We ran r²SCAN ΔSCF on r²SCAN+rVV10 geometries on a C atom (in a molecule with no bond to the surface; bonded to 2 H, O and C; one of 3 alike) of intact adsorbed (3-aminopropyl)triethoxysilane on hydroxylated α-cristobalite SiO2(101) (single silanols, 4.9 OH/nm²) (adsorbed at a surface density of 0.61 × 10¹⁴ per cm²) (remark: not checked against measurements) and found that its core-level C 1s binding-energy shift (relative to C bonded to 2 H, O and C in gaseous APTES) is 0.47 eV, its initial-state part of the C 1s shift (relative to C bonded to 2 H, O and C in gaseous APTES) is 0.83 eV and its final-state (screening) part of the C 1s shift (relative to C bonded to 2 H, O and C in gaseous APTES) is -0.36 eV.
When an N atom (in C8H24N4Ta; bonded to 2 C and Ta; N-C 1.44 Å, N-Ta 2.07 Å) of reacted Ta(NMe2)5 (split into C8H24N4Ta (on Ru) and C2H6N (on Ru)) on bare Ru(0001) (coverage 0.99 per nm²) is calculated with r²SCAN+rVV10 (remark: other products may be lower), the vertical distance above the highest heavy atom of the adsorbate-free surface is 4.3 Å.
We ran r²SCAN+rVV10 on rev-vdW-DF2 geometries on an ordered monolayer of the carboxylic acid C12H24O2 (R-COOH → RCOO* + ½ H2, R = undecyl) on (110) face of bare tungsten (remark: not checked against measurements; a small difference, which magnifies errors) and found that its differential reaction energy per molecule from 4.04 to 4.72 molecules/nm² (negative = favorable) is -3.5 eV.
When the reaction Mo(NtBu)2(NMe2)2 → Mo(NtBu)2(NMe2)* + NMe2* (Mo(NtBu)2(NMe2)2 = bis(tert-butylimido)bis(dimethylamido)molybdenum) on pristine (100) surface of TiN (1.78 nm² surface unit cell, gas-phase pressure of 10 Pa) is calculated with transition-state theory on optB88-vdW//r²SCAN+rVV10 (remark: r2SCAN+rVV10 missed its lab check on sticking probabilities; the product can fall back, so it assumes a further step that takes 1 s), the common logarithm of the net per-site reaction rate in s⁻¹ at 150 °C, competition from other reactions ignored is -1.6, the common logarithm of the net per-site reaction rate in s⁻¹ at 250 °C, competition from other reactions ignored is 0.5, the common logarithm of the net per-site reaction rate in s⁻¹ at 350 °C, competition from other reactions ignored is 0.8 and the common logarithm of the net per-site reaction rate in s⁻¹ at 450 °C, competition from other reactions ignored is 1.0.
We ran CCSD(T)//ωB97X-D3(BJ) on the gas-phase dissociative electron attachment e⁻ + SiH2(NEt2) → SiH(NEt2)⁻ + H (remark: not checked against measurements) and found that its thermodynamic threshold (T = 0 K) is 2.02 eV.
When TiI4 + SiCl3 → TiI3 + SiCl3I (abstraction, gas phase) is calculated with ωB97X-D3(BJ), the entropy of reaction at 298 K and 1 bar is 14.5 J/(mol K) and the zero-point vibrational energy contribution to the heat of reaction is 1.1 kJ mol⁻¹.
When thermally activated (plasma-free) ALD of Mo3Si on Mo3Si(110) with Si termination, exposures in the order MoCl5, SiCl4, H2 (doses: 10 Pa for 2 s then 100 Pa for 10 s then 100 Pa for 10 s, with 5 s purges) is calculated with a mean-field microkinetic model on optB88-vdW//rev-vdW-DF2 (worse than guessing on published processes) (remark: this model missed its lab check; etching; that may be false, as this functional puts deposition too far uphill), the net Mo atom uptake per ALD cycle at 300 °C is -0.84 atoms/nm² and the net Si atom uptake per ALD cycle at 300 °C is -0.28 atoms/nm².
We ran r²SCAN+rVV10 with HSE06 band edges on tungsten incorporated on the germanium sublattice (WGe) in cristobalite-like GeSe2 [No. 122] (remark: a further charge may be stable) and found that its lowest thermodynamically stable charge state is -2 e.
We ran DLPNO-CCSD(T)/CBS//B3LYP-D4 plus ωB97M-V/SMD solvation on the aqueous cleavage of the Ga-P bond of Ga(OH)2(H2O)-PH2 (a cluster model of GaP) by acid hydrolysis with H3O⁺ (3 further explicit waters, etchant at 1 mol/L, hydrolysis) (remark: this method missed its lab check; the change with temperature is unreliable; the metal has fewer neighbors than in many solids, so may react far more easily than its film; the metal may hold too few waters; ωB97M-V's barriers on metals are below measured ones) and found that its base-10 logarithm of the per-bond Eyring rate in s⁻¹ at 80 °C and an etchant concentration of 1 mol L⁻¹ is 2.6 and its base-10 logarithm of the per-bond Eyring rate in s⁻¹ at 160 °C and an etchant concentration of 1 mol L⁻¹ is 2.5.
When the S monovacancy in free-standing puckered GeS monolayer is calculated with HSE06 hybrid DFT, the most stable charge state for EF at midgap is 0.00 e, the largest stable q (signed) is 1 e and the minimum stable charge state is -1 e.
We ran ωB97X-D3(BJ) on gaseous InMe3(py)⁻ (doublet, anion of: trimethyl(pyridine)indium) and found that its net atomic charge of indium in the Hirshfeld scheme is 0.51 e, its Hirshfeld fragment charge per coordinated methyl group is -0.32 e, its Hirshfeld charge on the pyridine ligand is -0.57 e, its Hirshfeld spin population on the In atom is 0.01, its unpaired spin population on each methyl ligand from Hirshfeld analysis is 0 and its Hirshfeld spin population on the pyridine ligand is 0.98.
When NiI2 adsorbed on the Al/Ni-terminated NiAl(110) surface is calculated with detailed balance with unit sticking on r²SCAN+rVV10//rev-vdW-DF2 (remark: the same calculation in rev-vdW-DF2 missed its lab check on binding energies), the log10(k_des/s⁻¹) at 200 °C is -18.1, the log10(k_des/s⁻¹) at 300 °C is -11.9 and the log10(k_des/s⁻¹) at 400 °C is -7.6.
We ran rev-vdW-DF2 on Al(CH3CH(CH2)CH3)2 adsorbed on Al-terminated γ-TiAl(110) (remark: some starts fell apart, so it may be short-lived) and found that its minimum Al-Al bond length between adsorbate and surface is 2.59 Å, its minimum adsorbate–surface Al–Ti distance is 2.73 Å, its minimum adsorbate–surface C–Al distance is 2.29 Å, its longest Al-C bond length in the adsorbate is 2.20 Å and its longest C-C bond length in the adsorbate is 1.54 Å.
We ran r²SCAN with HSE06 band edges on chlorine at a substitutional site (ClC) in diamond (C) (remark: such peaks were too low in GaN) and found that its luminescence peak if a centre of charge +1 captures an electron radiatively is 2.07 eV.
We ran r²SCAN+rVV10 on the reaction Si-Si + HF → Si-F + H-Si of one molecule with one Si-Si bond in amorphous SiOₓ with x = 1.5 (modelled as Si44O66) (at one 2.33 Å bond picked as typical, with the attacked Si bonded to 1 O and 3 Si, and the leaving Si to 3 O and 1 Si at angles of 105°, 110° and 115° to the bond) (remark: not checked against measurements; the glass is a bond-switching model) and found that its energy of the unreacted molecule adjacent to the bond vs. the isolated molecule and guest-free glass is -0.03 eV.
When the gas-phase reaction cyclo[C(CH3)(SiH3)CHCHCHCH] → cyclo[CH(CH3)CHCHCHCH] + SiH2 is calculated with optB88-vdW//PBE0-D3(BJ) (remark: not checked against measurements), the ΔHr(T = 298 K) is 240.8 kJ mol⁻¹.
We ran HISS on silver incorporated on the gallium sublattice (AgGa) in InGaZnO4 [No. 10] (cation-ordered structure, total magnetic moment 1 μB for q = +1 and 0 μB for q = 0) (remark: such values missed their lab check) and found that its structural relaxation energy of the q = +1 state from the atomic positions of the q = 0 state is 1.02 eV, its Huang–Rhys factor in charge state +1, starting from the geometry of charge state 0 is 48, its effective phonon energy ħΩ in charge state +1, along the +1/0 configuration coordinate is 17 meV, its structural relaxation energy of the q = 0 state from the atomic positions of the q = +1 state is 1.43 eV, its Huang–Rhys factor in charge state 0, starting from the geometry of charge state +1 is 53 and its effective phonon energy ħΩ in charge state 0, along the +1/0 configuration coordinate is 24 meV.
We ran r2SCAN meta-GGA on a free-standing [110] nanowire (d = 0.43 nm) of TaAs [No. 109] (wire stoichiometry Ta2As2, 4 atoms in the 1D unit cell, temperature 300 K, axial current flow) (remark: not checked against measurements; magnetic here, unlike the bulk, perhaps spuriously) and found that its G_ball is 1.52 G₀, its ballistic electrical conductance divided by cross-section area is 0.827 ×10¹⁵ S/m², its area-normalized ballistic conductance relative to bulk is 18.9, its conductivity normalised by its bulk value at the same constant τ is 34.9 and its majority-spin fraction of the ballistic conductance is 66 %.
We ran r²SCAN molecular dynamics on a primary Si recoil in Si3N4 (β-Si3N4 form, 0 K, 182-atom system, knock-on of an atom with 4 bonded N neighbours, aimed 25° away from one and about 3° away from [11-20], initial line of flight missing the N site 1.6 Å ahead by 0.7 Å) (remark: not checked against measurements) and found that its minimum recoil energy to leave any persistent lattice defect is 37.4 eV and its threshold displacement energy for Frenkel pair formation (not necessarily involving the struck atom) is 37.4 eV.
When the reaction O-H* + O-Hf(C5H5)(NMe2)2* → (O)2Hf(C5H5)(NMe2)* + HNMe2 (later ligand exchange; following O-H* + HfCp(NMe2)3 → O-Hf(C5H5)(NMe2)2* + HNMe2; the grafted Hf is bonded to one O and one OH of the surface) on hydroxylated hexagonal La2O3(0001) surface with 10.0 OH/nm² (surface supercell of 1.20 nm²) is calculated with r²SCAN+rVV10, the Bader partial charge of the reacting oxygen atom at the transition state is -1.35 e, the Bader partial charge of the reacting hydrogen atom at the transition state is 0.53 e, the Bader partial charge of the reacting hafnium atom at the transition state is 2.49 e and the Bader partial charge of the reacting nitrogen atom at the transition state is -1.21 e.
When the gas-phase dissociation Si(OH)(OtBu)2 → Si(OtBu)2 + OH is calculated with r²SCAN-D4//ωB97X-D3(BJ) (remark: not checked against measurements), the bond dissociation energy D_0 is 3.64 eV.
When the gas-phase reaction Fe(C2Me2)(CO)4 → Fe(CO)4 + butyne (C2Me2: 2-butyne, butyne: 2-butyne) is calculated with PBE0-D3(BJ) (remark: this method missed its lab check; a ground state's spin is unsure), the bond dissociation enthalpy (BDE) at 298 K is 103.9 kJ mol⁻¹ and the reaction entropy at 298 K and 1 bar is 194 J/(mol K).
When the gas-phase dissociative electron attachment e⁻ + TiCpH3 → TiCpH2 + H⁻ is calculated with ωB97M-V//ωB97X-D3(BJ) (remark: not checked against measurements), the thermodynamic threshold (T = 0 K) is 1.52 eV.
We ran PBE0-D3(BJ)/SMD//B3LYP-D4 on the Si-C bond-breaking step in wet etching of low-k SiCOH (modeled by the SiF3-CH3 cluster) by aqueous HF2⁻ (with 3 extra explicit water molecules and 1 M etchant, via an associative route) (remark: this method missed its lab check) and found that its free energy of the pre-reaction complex with respect to the isolated reactants at 25 °C is 28.5 kJ mol⁻¹, its activation free energy from the separated reactants to the first transition state (Si–F bond formation) at 25 °C is 38.8 kJ mol⁻¹, its Gibbs free energy of the first intermediate (adduct) relative to the separated reactants at 25 °C is 14.0 kJ mol⁻¹, its ΔG(TS2, Si–F formation + H transfer) vs. separated reactants at 25 °C is 44.3 kJ mol⁻¹, its ΔG of the second intermediate vs. separated reactants (adduct, 25 °C) is 43.0 kJ mol⁻¹ and its Gibbs energy of the third transition state relative to the separated reactants (Si-C breaks and 2 H transfers, 25 °C) is 116.6 kJ/mol.
We ran r2SCAN meta-GGA on an O atom (bonded to 1 In, 1 Ga and 1 Zn; 2.57 Å from the defect) at an O vacancy holding two H (charge 0; as two H on metals; the missing O was bonded to 1 In, 2 Ga and 1 Zn; nearest metals Ga at 1.8 Å, Ga at 2.1 Å, In at 2.1 Å, Zn at 2.6 Å and Zn at 3.6 Å) in amorphous In-Ga-Zn oxide (In:Ga:Zn = 1:2:1) (remark: not checked against measurements; a learned potential made the glass; with the core hole its sign may differ) and found that its initial-state O 1s core-level shift (CLS) from the mean O binding energy in the defect-free film is -0.21 eV and its defect-induced initial-state shift in the O 1s binding energy of the same atom is 0.01 eV.
When a Ga atom (bonded to 4 O; 2.72 Å from the defect) at interstitial H (charge +1; as a hydroxyl; nearest metals Ga at 2.7 Å, In at 2.8 Å, In at 2.8 Å, In at 2.8 Å and Zn at 2.9 Å) in amorphous In-Ga-Zn oxide (In:Ga:Zn = 3:1:2) is calculated with LAK on r²SCAN geometries (remark: such values missed their lab check; a learned potential made the glass; includes a lasting rearrangement of the glass), the ⁷¹Ga QCC (C_Q) is -14.0 MHz.
When gaseous CHF2CF2 (name: 1,1,2,2-tetrafluoroethyl radical) is calculated with ωB97M-V without VV10//ωB97X-D3(BJ), the magnitude of the dipole moment is 1.59 D.
When the gas-phase reaction Al(NHtBu)3 → Al(NH2)(NHtBu)2 + Me2C=CH2 is calculated with transition-state theory on CCSD(T)//PBE0-D3(BJ) (remark: not checked against measurements), the log10 of the first-order rate coefficient at the high-pressure limit, in s⁻¹, at 200 °C is -17.6, the log10 of the first-order rate coefficient at the high-pressure limit, in s⁻¹, at 300 °C is -12.2 and the log10 of the first-order rate coefficient at the high-pressure limit, in s⁻¹, at 400 °C is -8.3.
When Rh(MeCp)(chd) adsorbed on Rh(111) (chd: 1,3-cyclohexadiene) is calculated with RPBE//rev-vdW-DF2 (remark: the same calculation in rev-vdW-DF2 missed its lab check), the E_ads (negative if bound) is 0.51 eV and the formation energy w.r.t. Rh(s) + CH4(g) + H2(g) is 15.10 eV.
We ran r2SCAN meta-GGA on oxygen interstitial (O_i) in a-In-Ga-Zn-O with In:Ga:Zn = 4:2:3 (site forming a peroxide in charge state 0, one O bonded to Ga (1.92 Å) and Zn (2.08 Å), the other to two Zn (1.94 and 1.99 Å), Fermi level at the CBM, relative to ½O2) (remark: a learned potential made the glass; not checked against measurements, and a related check on crystals missed; one site in one model) and found that its E_f (q = 0) is 0.87 eV and its E_f (q = -2) is -0.43 eV.
We ran LAK on r²SCAN geometries on an O atom (bonded to 3 In; 3.22 Å from the defect) at interstitial H (charge -1; as a hydroxyl; nearest metals In at 2.7 Å, In at 2.8 Å, In at 2.9 Å, In at 3.0 Å and In at 3.1 Å) in amorphous form of In2O3 (remark: such values missed their lab check; a learned potential made the glass; it may ionize in a larger cell; metals trap two of the electrons, and in HSE06 such forms are almost never as stable as charge +1) and found that its ¹⁷O QCC (C_Q) is 4.19 MHz.
When gaseous Rh(HCOO)(CO)4 is calculated with ωB97X-D3(BJ), the permanent electric dipole moment (μ) is 3.27 D.